Computed values

When Mg3HfZn4 [I4/mmm] is calculated with DFT (r2SCAN), the d_NN(Mg–Zn) is 2.78 Å and the d_NN(Hf–Zn) is 2.82 Å. We ran r2SCAN+rVV10 on C10H10Cl2O3 [P21] and found that its energy separation between the two highest valence bands is 0.00 eV. When NiCoCr4S8 [F-43m] is calculated with r2SCAN shifted to the HSE06 gap, the static refractive index n(0) is 3.14, the electronic contribution to the dielectric constant is 9.88, the 589 nm refractive index is 3.19, the direct optical absorption onset E_onset at 1 μm⁻¹ is 1.81 eV, the computed absorption onset energy minus bandgap is 0.44 eV and the direct optical absorption onset E_onset at 10 μm⁻¹ is 1.87 eV. When La2PdPt3Ga2 [P3m1] is calculated with DFT (r2SCAN), the N(E_F) including spin-orbit coupling is 0.45 per eV per atom. We ran DFT (r2SCAN) on MnPd9In2 [P4/mmm] and found that its Mn-3d N(E_F) per eV per Mn atom is 0.20, its Pd-4d N(E_F) per eV per Pd atom is 0.68, its In-5s N(E_F) per eV per In atom is 0.15 and its In-5p N(E_F) per eV per In atom is 0.14. When C2H7CeO8S [P-1] is calculated with r2SCAN+rVV10, the 5d orbital population per Ce atom (occupied states) is 1.1, the mean energy of the filled cerium 5d states measured from the valence band edge is -6.84 eV, the 4f orbital population per Ce atom (occupied states) is 1.2, the mean energy of the filled cerium 4f states measured from the valence band edge is -0.30 eV, the 1s orbital population per H atom (occupied states) is 0.5 and the mean energy of the filled hydrogen 1s states measured from the valence band edge is -8.23 eV. When KNiH9C2O10 [P-1] is calculated with r2SCAN+U shifted to the HSE06 gap, the direct optical absorption onset E_onset at 1 μm⁻¹ is 6.34 eV, the computed absorption onset energy minus bandgap is 0.43 eV, the direct optical absorption onset E_onset at 10 μm⁻¹ is 7.64 eV, the α_direct at λ = 589 nm is 0.00 per μm and the maximum theoretical PV efficiency for a 0.5-micrometer-thick absorber (direct absorption only) is 0.0 %. When Y6Ag5Zn [Cmmm] is calculated with DFT (r2SCAN), the formation energy from the elements is -0.3 eV per atom. When Ba4SnI4 [C2/m] is calculated with r2SCAN+rVV10 shifted to the HSE06 gap, the static refractive index n(0) is 2.58, the electronic contribution to the dielectric constant is 6.65, the 589 nm refractive index is 1.97, the optical anisotropy Δn in the long-wavelength limit is 0.225, the birefringence at 589 nm is 0.411 and the direct optical absorption onset E_onset at 1 μm⁻¹ is 0.67 eV. We ran DFT (r2SCAN) on Sr2ScAlS5 [Cmc2_1] and found that its electron effective mass along the a axis is 0.39 m_0, its electron m* (∥ c) is 0.73 m_0 and its electron mass parallel to the b-axis is 2.6 m_0. When NaCuZrSe2S [C2/m] is calculated with DFT (r2SCAN), the hole mass along the b-axis is 0.20 m_0 and the m_h* along c is 0.74 m_0. We ran DFT (r2SCAN) on NbCuGe [I4/mmm] and found that its 4p orbital population per Ge atom (occupied states) is 3.1 and its mean energy of the filled germanium 4p states measured from the Fermi level is -4.29 eV. When NaCaScCl6 [P-31c] is calculated with r2SCAN+rVV10, the shear modulus G is 11.9 GPa, the Young's modulus of elasticity is 30.8 GPa, the Poisson's ratio (μ) is 0.30, the mass per unit volume is 2.31 g/cc, the hydrostatic bulk modulus is 24.3 GPa and the A^U is 0.24. When Mo6Fe3NiN2 [P2_1] is calculated with DFT (r2SCAN), the magnetization is 0.62 T and the spin polarization at E_F is -39 %. When Fe2PaTiO6 [P1] is calculated with r2SCAN+U, the n-type DOS effective mass is 17 m_0, the conduction-band effective DOS at 300 K is 1.8e+21 cm⁻³, the CB1–CB2 separation within the CBM spin channel is 0.27 eV, the energy separation to the opposite-spin conduction band minimum is 0.09 eV, the hole effective mass is 11 m_0 and the hole DOS mass m_dh is 6.8 m_0. When C11H23FeN2SSi2 [P-1] is calculated with r2SCAN+rVV10, the elastic stiffness C45 is -0.3 GPa, the elastic stiffness C46 is 1.8 GPa and the elastic stiffness C56 is 0.7 GPa.